Computed values

Within r2SCAN, Fe2Mo2SiAs (space group Pmc21) is found to have an elastic shear modulus of 68 GPa and a Young's modulus of 180 GPa. Sc2BiTe (space group P-6m2) was studied in r2SCAN, where its elastic shear modulus equals 39 GPa and its Young's modulus equals 97 GPa. Within r2SCAN+rVV10, chalcopyrite-type ZnGeP2 is found to have an elastic shear modulus of 55 GPa and a Young's modulus of 137 GPa. Co6Mn4CrVB6 (space group Amm2) was studied in r2SCAN, where its elastic shear modulus equals 151 GPa and its Young's modulus equals 374 GPa.